1. Gd$_3$FeAlS$_7$ in P6$_3$, neutral vacancy on the sulfur sublattice (V$_{\mathrm{S}}$) (site 3 of 3), 24 atoms per supercell: PBEsol max. displacement of host atoms 0.260 Å
2. Ti2ZnN in P63/mmc, F substituting for N, 1 in 8: HSE06 density of electronic states g(E) within roughly 0.4 eV on either side of the Fermi level 0.370 states/eV per atom